Sc4PdPt2Ga (R-3m, #166) by hybrid DFT (HSE06) → volume 18.1 Å³ per atom
cubic GeTe (Fm-3m) by TASK → median energy of the optical transitions 1.267 eV